## splitting of surface-bound SiH$_{3}$N(CH$_{3}$)$_{2}$ into adsorbed SiH$_{2}$N(CH$_{3}$)$_{2}$ and one hydrogen adatom on the silicon-terminated (112) face of tetragonal MoSi$_{2}$ precovered with 12.1 oxygen atoms per square nanometer, 1.24 nm² cell
rev-vdW-DF2 results
remark: this method missed its lab check on clean surfaces' barriers; the surface itself rearranges; the layer has a lower arrangement that the search missed; may include a further rebuilding of the surface
reaction barrier measured from the adsorbed reactant: 1.42 eV

## HCl* → Cl* + H* on Mo(321)
optB88-vdW//rev-vdW-DF2 results
remark: not checked against measurements
ΔE$_{r}$ (each adsorbed species calculated separately): -2.81 eV